Computed values

single Na interstitial in low-density amorphous SiO₂, charge state 0, averaged over the lowest-energy site in each cell by r2SCAN+rVV10 on r2SCAN geometries (remark: not checked against measurements; the glass is a bond-switching model; charge or spin leaves the guest in some cells) → insertion energy relative to bulk Na 0.59 eV, solution energy referenced to the isolated Na atom -0.54 eV
CH3CCH2 adsorbed on Co(0001) by r2SCAN+rVV10//rev-vdW-DF2 (remark: the same calculation in rev-vdW-DF2 missed its lab check; some starts fell apart, so it may be short-lived) → formation energy w.r.t. CH₄(g) + H₂(g) 2.68 eV
a-C:H with a hydrogen content of 36 at.% (simulation cell C₉₆H₅₄), one Kr atom, most stable location in one simulation box, center-to-nearest-atom distance in undisturbed glass: 2.89 Å, shortest contact: Kr···H 2.90 Å by r2SCAN+rVV10 (remark: not checked against measurements; the glass is a bond-switching model) → dissolution energy (referenced to the free gas, negative if favorable) -0.40 eV, zero-point energy correction to the solution energy 0.01 eV
the fourth transition state in the aqueous cleavage of the Si-O bond of SiF3-OSi(OSiH3)3 (a cluster model of SiO2) by acid hydrolysis with H3O⁺, 3 further explicit waters, etchant at 1 mol/L, associative path; at this point: Si-O breaks by B3LYP-D4/C-PCM → Si–O_LG distance (LG: leaving group) 2.116 Å, abs(ν_imag) 74 cm-1
indium zinc oxide (amorphous, 2 In per 1 Zn), O atom (bonded to 3 In at 2.08 to 2.14 Å), pristine, quenched model 2 by LAK on r2SCAN geometries (remark: such values missed their lab check; a learned potential made the glass) → nuclear quadrupole coupling constant C_Q of ¹⁷O 3.73 MHz
ScCu2Si2 (I4/mmm), r2SCAN structure by PBEsol + Boltzmann transport with a constant mean free path (remark: the same calculation in r2SCAN missed its lab check) → ordinary low-field Hall coefficient R_H for B ∥ a at 295 K (negative for electrons) 1.84 ×10⁻¹⁰ m³/C, low-field ordinary Hall coefficient R_H at 295 K for B ∥ c 1.24 ×10⁻¹⁰ m³/C, direction-averaged ordinary low-field Hall coefficient R_H at 295 K (negative for electrons) 1.64 ×10⁻¹⁰ m³/C
substitutional fluorine impurity (F_O) in an amorphous oxide of In and Ga in the atomic ratio 2:1, site: O, original coordination: 4 In (2.12, 2.15, 2.24, 2.26 Å) by HSE06 (relaxed in HSE06) (remark: a learned potential made the glass; not checked against measurements; one site in one model) → charge-state transition level (-1/+1) under the CBM -1.02 eV
amorphous In-Ga oxide (In:Ga = 1:2), In atom (with a share of the trapped electrons; neighbours O at 2.10, 2.17, 2.18, 2.23 and 2.38 Å; nearest metal Ga at 3.06 Å; 2.55 Å from the defect) at interstitial H (charge -1; as a hydroxyl; nearest metals Ga at 2.5 Å, In at 2.6 Å, Ga at 2.7 Å, In at 2.7 Å and In at 3.5 Å) by r²SCAN (remark: such values missed their lab check, which had only other elements; a learned potential made the glass; metals trap two of the electrons, and in HSE06 such forms are almost never as stable as charge +1; includes a lasting rearrangement of the glass) → ¹¹⁵In NMR quadrupolar coupling parameter C_Q -149 MHz, η_Q 0.68
amorphous InGaZnO4, In atom (bonded to 6 O; 3.52 Å from the defect) at an O vacancy holding two H (charge 0; as two H on metals; the missing O was bonded to 2 In, 1 Ga and 1 Zn; nearest metals In at 2.1 Å, Zn at 2.2 Å, Ga at 2.3 Å, In at 2.6 Å and Zn at 3.0 Å) by LAK on r2SCAN geometries (remark: such values missed their lab check, which had only other elements; a learned potential made the glass) → ¹¹⁵In NMR quadrupolar coupling parameter C_Q -231 MHz
Sb substituting for Si at the coincidence interface of tetragonal WSi2(110) with Si-terminated 3C-SiC(111), one solute atom per 0.71 nm², matched at 4:9 surface cells, rotated by 0.2°, SiC strained by -1.7% and -2.5% by r²SCAN (remark: not checked against measurements; an idealized interface, with no sites tried inside the SiC; includes a transfer of charge that parted faces wouldn't have) → segregation energy at the SiC fracture surface relative to substitutional solute in bulk WSi₂ (negative if favourable) -3.81 eV
amorphous Si3N4 with 4.3 NH2 and 4.3 NH per nm², carrying the product of Ru(chd)(CO)3 → Ru(chd)(CO)2* + CO, H2 adsorbed, cell footprint 1.16 nm² by transition-state theory on r2SCAN+rVV10 (remark: not checked against measurements; one patch of a glass that a learned potential made; the slab has a lower form) → Arrhenius E_des for intact molecular desorption at 250 °C 0.10 eV, lg(A/s⁻¹) for desorption of the undissociated molecule, T = 250 °C 13.1, 150 °C rate constant for desorption as the intact molecule, as log10(k/s⁻¹) 12.0, 250 °C rate constant for desorption as the intact molecule, as log10(k/s⁻¹) 12.2, 350 °C rate constant for desorption as the intact molecule, as log10(k/s⁻¹) 12.3, 450 °C rate constant for desorption as the intact molecule, as log10(k/s⁻¹) 12.4
a-SiCN:H (39 at.% H, Si₃₆N₂₂C₂₈H₅₄), reaction Si-C + NH3 → Si-NH2 + H-C of one molecule with one Si-C bond, at one 1.92 Å Si–C linkage selected for a low-energy saddle point, target Si bonded to 2 N and 2 C, leaving C to 1 H and 3 Si, with Si–C–X angles of 93°, 102° and 146° by transition-state theory on r2SCAN+rVV10 (remark: not checked against measurements; the glass is a bond-switching model; no tunnelling or back reaction) → decadic logarithm of the kinetic prefactor in s⁻¹ with the zero-point vibrational term at 900 °C 10.5